Calculated properties

MnCdO2 in R-3m by PBE (remark: not the ground state) -> a 3.264 Å, lattice constant c 16.11 Å, volumetric mass density 6.684 g/cm^3, mean nearest-neighbor separation 2.273 Å, shortest bond length from Mn to its first coordination sphere 2.230 Å, maximum first-shell bond length around manganese 2.230 Å
FeBi2ScO6 in R3, under biaxial strain of +1.2% in the (0001) plane by PBEsol -> magnetization M 0.50 μB/atom